Simulation summary

* pair of bare Ru(0001) and, as its reference, amorphous Al2O3 with 7.2 OH/nm², initial uptake of tricarbonyl(trimethylenemethane)ruthenium after the inhibitor acetic acid (100 Pa; a full layer wherever it stays), partial pressure of the precursor: 10 Pa: transition-state theory on optB88-vdW//r²SCAN+rVV10 (no better than guessing on published processes) (remark: r2SCAN+rVV10 missed its lab check on sticking probabilities; first steps on ideal surfaces, not a film's selectivity; one patch of a glass that a learned potential made; the slab has a lower form; this approach missed its lab check on selectivity; uptake on Al2O3 is rough; uptake on Ru(0001) is rough) orders of magnitude by which uptake on Ru(0001) is faster than on Al2O3 at 150 °C -8.6, orders of magnitude by which uptake on Ru(0001) is faster than on Al2O3 at 250 °C -6.8, orders of magnitude by which uptake on Ru(0001) is faster than on Al2O3 at 350 °C -5.7